DFT results

Formula & Space group & Theory & Result \\
\hline
trigonal Ce2ZrO6 & P-3m1, No. 164 & r2SCAN & calculated density 6.85 g/cc; signed distance to the hull of all other phases (positive above) 46 meV per atom; energy of cohesion 7.09 eV/atom \\
orthorhombic BaZnAl & Cmcm, No. 63 & optB86b-vdW & calculated density 4.23 g/cc; signed distance to the hull of all other phases (positive above) 52 meV per atom; density of states at the Fermi level 0.59 per eV per atom \\